Simulation summary

compound	symmetry	theory	average volume per atom [A^3/atom]
TiTa₃S₈	#164	DFT-r2SCAN	20.4